| Compound | Symmetry | Theory | Computed absorption threshold measured from the band-gap energy [eV] | Direct optical absorption onset E<sub>onset</sub> at 10 μm⁻¹ [eV] | 589 nm absorption coefficient due to k-conserving transitions [per μm] |
|---|---|---|---|---|---|
| LiPdIrF<sub>6</sub> | P-31c | r2SCAN shifted to the HSE06 gap | 0.03 | 2.54 | 0.00 |